Simulation summary

| Compound | Space group | Functional | net magnetization [μB/atom] |
|---|---|---|---|
| LiCaPdAgSb2 | R3m | PBEsol | 0.00 |